Computed values

Within r²SCAN, the (110) surface of PdBi (space group Cmc21) is found to have a workfunction of 4.3 eV.